Calculations on a surface Ru atom (bonded to O and 9 Ru, and to Cl of the adsorbate; 1.1 Å below the adsorbate-free surface's top heavy atom; one of 2 alike) beside intact adsorbed BCl3 on O(2×2)/Ru(0001) surface with hcp-site O at 1/4 ML coverage (at a coverage of 0.99/nm²) with PBEsol ΔSCF on r2SCAN+rVV10 geometries (remark: its lab check passed, but had no case like this; at best metastable, as a reacted form is lower) yield a core-level Ru 3d5/2 binding energy (from the Fermi level, calibrated to one measured line) of 280.11 eV and a core-level Ru 3d5/2 binding-energy shift (relative to the substrate's own line) of 0.12 eV.

With PBEsol ΔSCF on r2SCAN+rVV10 geometries, we obtain for a surface Ru atom (bonded to 6 Al and 4 Ru, and to F and Ta of the adsorbate; 0.1 Å above the adsorbate-free surface's top heavy atom; one of 2 alike) beside intact adsorbed TaF5 on bare RuAl(110) (coverage 1.00 per nm²) (remark: its lab check passed, but had no case like this; its calibration, in a metal, may not carry over) a core-level Ru 3d5/2 binding energy (from the Fermi level, calibrated to one measured line) of 278.86 eV.